Calculated properties

At the r2SCAN and HSE06 level, BaLaCuO5B in P4bm shows a max. thickness-shear k² of 2.6 %, a thin-film piezo coefficient e31f (max.) of 0.35 C m⁻² and a (e31,f²/ε)_max of 0.7 GPa.
At the r2SCAN level, KSrAsO4·8H2O in I41md shows a max. thickness-shear k² of 0.0 %, a thin-film piezo coefficient e31f (max.) of 0.02 C m⁻² and a (e31,f²/ε)_max of 0.01 GPa.
At the r2SCAN level, Sr2Al2GeO7 in P21 shows a max. thickness-shear k² of 2.4 %, a thin-film piezo coefficient e31f (max.) of 0.35 C m⁻² and a (e31,f²/ε)_max of 1.7 GPa.
According to r2SCAN, RbGe3NbO9 in P-6c2 has a max. thickness-shear k² of 0.0 %, a thin-film piezo coefficient e31f (max.) of 0.03 C m⁻² and a (e31,f²/ε)_max of 0.01 GPa.
At the r2SCAN+rVV10 and r2SCAN level, BaAgAuSnSe4 in C2 shows a max. thickness-shear k² of 6.2 %, a thin-film piezo coefficient e31f (max.) of 0.36 C m⁻² and a (e31,f²/ε)_max of 1.1 GPa.
According to r2SCAN+U and HSE06, MnFeP2O8 in Pmc21 has a max. thickness-shear k² of 2.2 %, a thin-film piezo coefficient e31f (max.) of 0.29 C m⁻² and a (e31,f²/ε)_max of 0.83 GPa.
At the r2SCAN+rVV10 and r2SCAN level, lithium formate monohydrate (CH3LiO3) shows a max. thickness-shear k² of 3.7 %, a thin-film piezo coefficient e31f (max.) of 0.18 C m⁻² and a (e31,f²/ε)_max of 0.91 GPa.
At the r2SCAN+U and HSE06 level, VTaMg2O6 in R3 shows a max. thickness-shear k² of 1.8 %, a thin-film piezo coefficient e31f (max.) of 0.82 C m⁻² and a (e31,f²/ε)_max of 3.5 GPa.
According to r2SCAN+U and HSE06, GaInNiF6 in P312 has a max. thickness-shear k² of 0.0 %, a thin-film piezo coefficient e31f (max.) of 0.03 C m⁻² and a (e31,f²/ε)_max of 0.02 GPa.
According to r2SCAN+rVV10 and r2SCAN, ZnCd2Te2Se in Cmc21 has a max. thickness-shear k² of 0.7 %, a thin-film piezo coefficient e31f (max.) of 0.17 C m⁻² and a (e31,f²/ε)_max of 0.3 GPa.
At the r2SCAN and HSE06 level, BaPtIrO6 in P312 shows a max. thickness-shear k² of 0.9 %, a thin-film piezo coefficient e31f (max.) of 0.32 C m⁻² and a (e31,f²/ε)_max of 0.78 GPa.
According to r2SCAN, InSc3S6 in R3 has a max. thickness-shear k² of 0.3 %, a thin-film piezo coefficient e31f (max.) of 0.24 C m⁻² and a (e31,f²/ε)_max of 0.28 GPa.